Calculated properties

Ge substituting for Ga in Hf5GaSb3 (P63/mcm) (1 in 4) was studied in DFT (LDA) (remark: doubtful: it includes the strain energy of another functional's geometry), where its substitution energy equals -0.25 eV.